At the PBEsol level, HgMnSSe (R3m, rhombohedral) shows a formation enthalpy of -0.4 eV per atom.

According to rev-vdW-DF2, Ge3BiGaTe6 (R3m, rhombohedral) (-1.2% biaxial strain in the (0001) plane) (remark: doubtful: the average over energy may be far from the value at the Fermi level itself, and can even change the other way) has a N(E) within ~0.4 eV of EF of 0.357 states/eV per atom.

According to PBE, Mn2FeCo (Pmm2, orthorhombic) (-1% uniaxial strain along [001]) (remark: doubtful) has a mean atomic volume of 10 Å³ per atom.

At the PBE level, Li8HfO6 (R-3, rhombohedral) (+1% uniaxial strain along [0001]) shows a lattice constant a of 5.479 angstrom, a lattice constant c of 15.64 angstrom, a mass density of 4.043 g/cm^3, a ⟨dNN⟩ of 1.943 angstrom, a shortest bond length from Li to its first coordination sphere of 1.896 angstrom and a distance from lithium to the furthest atom in its first coordination sphere of 2.141 angstrom.

According to revPBE, ordered PtRuGe0.5Si1.5 (Pm, monoclinic) (remark: doubtful) has a N(E) within ~0.2 eV of EF of 0.103 states/eV per atom.

According to PBEsol, AuInCr4S8 (F-43m, cubic) (spins ferromagnetic) has a N(E) within ~0.4 eV of EF of 0.118 states/eV per atom, a degree of spin polarisation around EF of 31.70 % and a maximum site-projected spin moment of 2.609 μ_B.

At the SevenNet-0 (machine-learned potential) level, Al6N5As (P3m1, trigonal) (remark: doubtful: it relaxed to a cell whose proportions differ from the given one's by over 8%) shows a mean atomic volume of 12 Å³ per atom.

According to PBE0@PBE, SnSi2 (Imm2) (+2.25% shear strain between [010] and [001]) has a calculated minimum vertical band gap of 1.858 eV.

At the r2SCAN level, CuPt-ordered Ga2AsSb (R3m) (-2.25% biaxial strain in the (0001) plane) shows a mean atomic volume of 25 Å³ per atom.

At the HSEsol level, a 2D sheet of ordered Sn0.5Ge0.5F4 (on the lattice of TiSnF8) shows an ionization potential of 12.5 eV.

At the PBEsol level, WRuP2Cl2 (P-6m2) (remark: doubtful: it includes the strain energy of another functional's geometry) shows a formation enthalpy of -0.1 eV per atom.

At the r2SCAN level, RbAu5 (P6/mmm) (on the lattice of KAu5) shows a N(E) within ~0.2 eV of EF of 0.201 states/eV per atom.

According to PET-OMat-S (machine-learned potential), In6AlSb7 (R3) has a mean atomic volume of 36 Å³ per atom.

At the PBEsol level, GaAlAs2 (Cm) (+2% biaxial strain in the (001) plane, other dimensions held) shows an average electron effective mass of 0.06 m0.

At the PET-OMat-S (machine-learned potential) level, CuNiSe2 (P3m1, trigonal) (+2% biaxial strain in the (0001) plane) shows a mean atomic volume of 19 Å³ per atom.

At the optB88-vdW level, Mg3STe2 (P-3m1, trigonal) shows an average electron effective mass of 0.25 m0.